We ran binary-encounter-Bethe (BEB) theory on Hartree-Fock orbitals with an ωB97M-V threshold on gaseous GaMe3(OH2) (name: aquatrimethylgallium) (remark: not checked against measurements) and found that its total electron-impact ionization cross section at 10 eV is 0.146 Å², its total electron-impact ionization cross section at 12 eV is 0.725 Å², its total electron-impact ionization cross section at 15 eV is 1.94 Å², its total electron-impact ionization cross section at 20 eV is 5.19 Å², its total electron-impact ionization cross section at 30 eV is 9.79 Å² and its total electron-impact ionization cross section at 50 eV is 13.7 Å².
When gaseous ZnMe2(SMe2) (name: (dimethyl sulfide)dimethylzinc) is calculated with binary-encounter-Bethe (BEB) theory on Hartree-Fock orbitals with an ωB97M-V threshold (remark: not checked against measurements), the total electron-impact ionization cross section at 10 eV is 0.318 Å², the total electron-impact ionization cross section at 12 eV is 1.06 Å², the total electron-impact ionization cross section at 15 eV is 2.84 Å², the total electron-impact ionization cross section at 20 eV is 6.84 Å², the total electron-impact ionization cross section at 30 eV is 12.7 Å² and the total electron-impact ionization cross section at 50 eV is 17.5 Å².
When gaseous SnCl3(StBu) (name: (tert-butanethiolato)trichlorotin) is calculated with binary-encounter-Bethe (BEB) theory on Hartree-Fock orbitals with an ωB97M-V threshold (remark: not checked against measurements), the total electron-impact ionization cross section at 10 eV is 0.0814 Å², the total electron-impact ionization cross section at 12 eV is 0.494 Å², the total electron-impact ionization cross section at 15 eV is 2.75 Å², the total electron-impact ionization cross section at 20 eV is 8.73 Å², the total electron-impact ionization cross section at 30 eV is 17.2 Å² and the total electron-impact ionization cross section at 50 eV is 24.1 Å².
We ran binary-encounter-Bethe (BEB) theory on Hartree-Fock orbitals with an ωB97M-V threshold on gaseous V(SH)2 (name: bis(sulfanyl)vanadium) (remark: not checked against measurements; its ionization threshold is unsure; Hartree-Fock's electronic state may differ from DFT's) and found that its total electron-impact ionization cross section at 10 eV is 0.171 Å², its total electron-impact ionization cross section at 12 eV is 1.28 Å², its total electron-impact ionization cross section at 15 eV is 3.22 Å², its total electron-impact ionization cross section at 20 eV is 6.18 Å², its total electron-impact ionization cross section at 30 eV is 9.53 Å² and its total electron-impact ionization cross section at 50 eV is 11.7 Å².
When gaseous IrMe (name: methyliridium) is calculated with binary-encounter-Bethe (BEB) theory on Hartree-Fock orbitals with an ωB97M-V threshold (remark: not checked against measurements; Hartree-Fock's electronic state may differ from DFT's), the total electron-impact ionization cross section at 10 eV is 0.317 Å², the total electron-impact ionization cross section at 12 eV is 0.947 Å², the total electron-impact ionization cross section at 15 eV is 2.24 Å², the total electron-impact ionization cross section at 20 eV is 4.46 Å², the total electron-impact ionization cross section at 30 eV is 7.21 Å² and the total electron-impact ionization cross section at 50 eV is 9.19 Å².
We ran binary-encounter-Bethe (BEB) theory on Hartree-Fock orbitals with an ωB97M-V threshold on gaseous RuS (name: ruthenium monosulfide) (remark: not checked against measurements; Hartree-Fock's electronic state may differ from DFT's) and found that its total electron-impact ionization cross section at 10 eV is 0.733 Å², its total electron-impact ionization cross section at 12 eV is 1.96 Å², its total electron-impact ionization cross section at 15 eV is 3.64 Å², its total electron-impact ionization cross section at 20 eV is 5.94 Å², its total electron-impact ionization cross section at 30 eV is 8.51 Å² and its total electron-impact ionization cross section at 50 eV is 10.1 Å².
We ran binary-encounter-Bethe (BEB) theory on Hartree-Fock orbitals with an ωB97M-V threshold on gaseous PH2(SiMe3) (name: (trimethylsilyl)phosphine) (remark: not checked against measurements) and found that its total electron-impact ionization cross section at 10 eV is 0.211 Å², its total electron-impact ionization cross section at 12 eV is 0.774 Å², its total electron-impact ionization cross section at 15 eV is 2.40 Å², its total electron-impact ionization cross section at 20 eV is 6.39 Å², its total electron-impact ionization cross section at 30 eV is 11.8 Å² and its total electron-impact ionization cross section at 50 eV is 15.8 Å².
When gaseous SiBr3I (name: tribromoiodosilane) is calculated with binary-encounter-Bethe (BEB) theory on Hartree-Fock orbitals with an ωB97M-V threshold (remark: not checked against measurements), the total electron-impact ionization cross section at 10 eV is 0.0282 Å², the total electron-impact ionization cross section at 12 eV is 0.924 Å², the total electron-impact ionization cross section at 15 eV is 3.97 Å², the total electron-impact ionization cross section at 20 eV is 9.06 Å², the total electron-impact ionization cross section at 30 eV is 14.9 Å² and the total electron-impact ionization cross section at 50 eV is 18.8 Å².
When gaseous Rh(OH) (name: hydroxorhodium) is calculated with binary-encounter-Bethe (BEB) theory on Hartree-Fock orbitals with an ωB97M-V threshold (remark: not checked against measurements; Hartree-Fock's electronic state may differ from DFT's), the total electron-impact ionization cross section at 10 eV is 0.190 Å², the total electron-impact ionization cross section at 12 eV is 0.666 Å², the total electron-impact ionization cross section at 15 eV is 1.74 Å², the total electron-impact ionization cross section at 20 eV is 3.48 Å², the total electron-impact ionization cross section at 30 eV is 5.71 Å² and the total electron-impact ionization cross section at 50 eV is 7.55 Å².
When gaseous PH2(OiPr) (name: isopropoxyphosphine) is calculated with binary-encounter-Bethe (BEB) theory on Hartree-Fock orbitals with an ωB97M-V threshold (remark: not checked against measurements), the total electron-impact ionization cross section at 10 eV is 0.0467 Å², the total electron-impact ionization cross section at 12 eV is 0.422 Å², the total electron-impact ionization cross section at 15 eV is 1.41 Å², the total electron-impact ionization cross section at 20 eV is 4.18 Å², the total electron-impact ionization cross section at 30 eV is 8.49 Å² and the total electron-impact ionization cross section at 50 eV is 12.2 Å².
We ran binary-encounter-Bethe (BEB) theory on Hartree-Fock orbitals with an ωB97M-V threshold on gaseous Nb(NtBu)Br3 (name: tribromo(tert-butylimido)niobium) (remark: not checked against measurements; Hartree-Fock's electronic state may differ from DFT's) and found that its total electron-impact ionization cross section at 10 eV is 0.0789 Å², its total electron-impact ionization cross section at 12 eV is 0.778 Å², its total electron-impact ionization cross section at 15 eV is 3.93 Å², its total electron-impact ionization cross section at 20 eV is 10.5 Å², its total electron-impact ionization cross section at 30 eV is 19.1 Å² and its total electron-impact ionization cross section at 50 eV is 25.9 Å².
When gaseous SeMe(iPr) (name: isopropyl(methyl)selenium) is calculated with binary-encounter-Bethe (BEB) theory on Hartree-Fock orbitals with an ωB97M-V threshold (remark: not checked against measurements), the total electron-impact ionization cross section at 10 eV is 0.599 Å², the total electron-impact ionization cross section at 12 eV is 1.32 Å², the total electron-impact ionization cross section at 15 eV is 2.85 Å², the total electron-impact ionization cross section at 20 eV is 6.27 Å², the total electron-impact ionization cross section at 30 eV is 11.1 Å² and the total electron-impact ionization cross section at 50 eV is 14.9 Å².
When gaseous AlMe2(CH2SiMe3) (name: dimethyl(trimethylsilylmethyl)aluminium) is calculated with binary-encounter-Bethe (BEB) theory on Hartree-Fock orbitals with an ωB97M-V threshold (remark: not checked against measurements), the total electron-impact ionization cross section at 10 eV is 0.169 Å², the total electron-impact ionization cross section at 12 eV is 0.800 Å², the total electron-impact ionization cross section at 15 eV is 2.86 Å², the total electron-impact ionization cross section at 20 eV is 8.65 Å², the total electron-impact ionization cross section at 30 eV is 16.5 Å² and the total electron-impact ionization cross section at 50 eV is 22.6 Å².
When gaseous GeH(NH2) (name: amidohydridogermanium) is calculated with binary-encounter-Bethe (BEB) theory on Hartree-Fock orbitals with an ωB97M-V threshold (remark: not checked against measurements), the total electron-impact ionization cross section at 10 eV is 0.237 Å², the total electron-impact ionization cross section at 12 eV is 0.823 Å², the total electron-impact ionization cross section at 15 eV is 1.88 Å², the total electron-impact ionization cross section at 20 eV is 3.39 Å², the total electron-impact ionization cross section at 30 eV is 5.37 Å² and the total electron-impact ionization cross section at 50 eV is 6.66 Å².
We ran binary-encounter-Bethe (BEB) theory on Hartree-Fock orbitals with an ωB97M-V threshold on gaseous TiCl2Br (name: bromodichlorotitanium) (remark: not checked against measurements; its ionization threshold is unsure; Hartree-Fock's electronic state may differ from DFT's) and found that its total electron-impact ionization cross section at 10 eV is 0.132 Å², its total electron-impact ionization cross section at 12 eV is 0.552 Å², its total electron-impact ionization cross section at 15 eV is 2.16 Å², its total electron-impact ionization cross section at 20 eV is 5.61 Å², its total electron-impact ionization cross section at 30 eV is 9.69 Å² and its total electron-impact ionization cross section at 50 eV is 12.7 Å².
When gaseous MoCl5(AsH3) (name: (arsine)pentachloromolybdenum) is calculated with binary-encounter-Bethe (BEB) theory on Hartree-Fock orbitals with an ωB97M-V threshold (remark: not checked against measurements; its ionization threshold is unsure; Hartree-Fock's electronic state may differ from DFT's), the total electron-impact ionization cross section at 10 eV is 0.0902 Å², the total electron-impact ionization cross section at 12 eV is 0.383 Å², the total electron-impact ionization cross section at 15 eV is 2.64 Å², the total electron-impact ionization cross section at 20 eV is 8.49 Å², the total electron-impact ionization cross section at 30 eV is 16.3 Å² and the total electron-impact ionization cross section at 50 eV is 22.4 Å².
When gaseous SiF2(NMe2) (name: (dimethylamido)difluorosilicon) is calculated with binary-encounter-Bethe (BEB) theory on Hartree-Fock orbitals with an ωB97M-V threshold (remark: not checked against measurements), the total electron-impact ionization cross section at 10 eV is 0.186 Å², the total electron-impact ionization cross section at 12 eV is 0.494 Å², the total electron-impact ionization cross section at 15 eV is 1.08 Å², the total electron-impact ionization cross section at 20 eV is 2.89 Å², the total electron-impact ionization cross section at 30 eV is 6.55 Å² and the total electron-impact ionization cross section at 50 eV is 10.1 Å².
We ran binary-encounter-Bethe (BEB) theory on Hartree-Fock orbitals with an ωB97M-V threshold on gaseous GaBr3(NCMe) (name: (acetonitrile)tribromogallium) (remark: not checked against measurements) and found that its total electron-impact ionization cross section at 10 eV is 0.0257 Å², its total electron-impact ionization cross section at 12 eV is 1.14 Å², its total electron-impact ionization cross section at 15 eV is 4.22 Å², its total electron-impact ionization cross section at 20 eV is 8.99 Å², its total electron-impact ionization cross section at 30 eV is 15.1 Å² and its total electron-impact ionization cross section at 50 eV is 19.7 Å².
When gaseous CHClI (name: chloroiodomethyl radical) is calculated with binary-encounter-Bethe (BEB) theory on Hartree-Fock orbitals with an ωB97M-V threshold (remark: not checked against measurements), the total electron-impact ionization cross section at 10 eV is 0.238 Å², the total electron-impact ionization cross section at 12 eV is 0.884 Å², the total electron-impact ionization cross section at 15 eV is 2.39 Å², the total electron-impact ionization cross section at 20 eV is 4.87 Å², the total electron-impact ionization cross section at 30 eV is 7.99 Å² and the total electron-impact ionization cross section at 50 eV is 10.2 Å².
When gaseous ZrCl4(PMe3) (name: tetrachloro(trimethylphosphine)zirconium) is calculated with binary-encounter-Bethe (BEB) theory on Hartree-Fock orbitals with an ωB97M-V threshold (remark: not checked against measurements; Hartree-Fock's electronic state may differ from DFT's), the total electron-impact ionization cross section at 10 eV is 0.0947 Å², the total electron-impact ionization cross section at 12 eV is 0.468 Å², the total electron-impact ionization cross section at 15 eV is 2.95 Å², the total electron-impact ionization cross section at 20 eV is 9.46 Å², the total electron-impact ionization cross section at 30 eV is 18.4 Å² and the total electron-impact ionization cross section at 50 eV is 25.7 Å².
We ran binary-encounter-Bethe (BEB) theory on Hartree-Fock orbitals with an ωB97M-V threshold on gaseous TiCl(OH)2 (name: chlorodihydroxotitanium) (remark: not checked against measurements; Hartree-Fock's electronic state may differ from DFT's) and found that its total electron-impact ionization cross section at 10 eV is 0.101 Å², its total electron-impact ionization cross section at 12 eV is 0.227 Å², its total electron-impact ionization cross section at 15 eV is 1.18 Å², its total electron-impact ionization cross section at 20 eV is 3.33 Å², its total electron-impact ionization cross section at 30 eV is 6.38 Å² and its total electron-impact ionization cross section at 50 eV is 9.03 Å².
When gaseous Zr(SiCl3)Cl3 (name: trichloro(trichlorosilyl)zirconium) is calculated with binary-encounter-Bethe (BEB) theory on Hartree-Fock orbitals with an ωB97M-V threshold (remark: not checked against measurements; Hartree-Fock's electronic state may differ from DFT's), the total electron-impact ionization cross section at 10 eV is 0.0328 Å², the total electron-impact ionization cross section at 12 eV is 0.365 Å², the total electron-impact ionization cross section at 15 eV is 2.12 Å², the total electron-impact ionization cross section at 20 eV is 8.15 Å², the total electron-impact ionization cross section at 30 eV is 16.1 Å² and the total electron-impact ionization cross section at 50 eV is 22.4 Å².
We ran binary-encounter-Bethe (BEB) theory on Hartree-Fock orbitals with an ωB97M-V threshold on gaseous TaFCl (name: chlorofluorotantalum) (remark: not checked against measurements; Hartree-Fock's electronic state may differ from DFT's; a ground state's spin is unsure) and found that its total electron-impact ionization cross section at 10 eV is 0.274 Å², its total electron-impact ionization cross section at 12 eV is 0.787 Å², its total electron-impact ionization cross section at 15 eV is 1.89 Å², its total electron-impact ionization cross section at 20 eV is 3.87 Å², its total electron-impact ionization cross section at 30 eV is 6.45 Å² and its total electron-impact ionization cross section at 50 eV is 8.39 Å².
When gaseous SeCl(NCO) (name: chloro(isocyanato)selenium) is calculated with binary-encounter-Bethe (BEB) theory on Hartree-Fock orbitals with an ωB97M-V threshold (remark: not checked against measurements), the total electron-impact ionization cross section at 10 eV is 0.150 Å², the total electron-impact ionization cross section at 12 eV is 0.519 Å², the total electron-impact ionization cross section at 15 eV is 1.37 Å², the total electron-impact ionization cross section at 20 eV is 3.49 Å², the total electron-impact ionization cross section at 30 eV is 6.79 Å² and the total electron-impact ionization cross section at 50 eV is 9.69 Å².